DFT results

At the PBEsol+U+V (U and V by linear response) level, In₃VO₆ (space group R3̄, No. 148) (element: V) shows a largest moment of an atom by PBEsol+U+V of 1.59 μB.